Calculated properties

At the LDA level, Nb2CrMn (space group Fm-3m) shows an enthalpy of formation of -0.03 eV atom⁻¹.
At the r²SCAN level, TiWSi2O8 (space group Imm2) shows an enthalpy of formation of -2.66 eV atom⁻¹.
At the LDA level, Ta2CuAs4 (space group P-4m2) (remark: doubtful: it includes the strain energy of another functional's geometry) shows an enthalpy of formation of -0.11 eV atom⁻¹.
According to rVV10, CaVBr5Cl (space group P1) has an enthalpy of formation of -1.56 eV atom⁻¹.
According to OFR2, TaCu3 (space group Pm-3m) has an enthalpy of formation of 0.36 eV atom⁻¹.
According to mBEEF, LiGaO2 (space group I-42d) has an enthalpy of formation of -2.28 eV atom⁻¹.
At the r2SCAN+D3(BJ) level, NH4At (space group Imm2) shows an enthalpy of formation of -0.49 eV atom⁻¹.
At the r2SCAN+D3(BJ)-ATM level, FrAgCu2Se2 (space group C2/m) shows an enthalpy of formation of -0.47 eV atom⁻¹.
At the RPA@r2SCAN level, KIrSe2 (space group R3m) shows an enthalpy of formation of -0.75 eV atom⁻¹.
At the optB88-vdW level, YCuSnSe2S (space group Cc) (remark: doubtful: it includes the strain energy of another functional's geometry) shows an enthalpy of formation of -1.08 eV atom⁻¹.
According to SCAN, Sr2Cu (space group I4/mcm) has an enthalpy of formation of 0.03 eV atom⁻¹.
At the TM level, TiAuIn (space group P63/mmc) shows an enthalpy of formation of -0.28 eV atom⁻¹.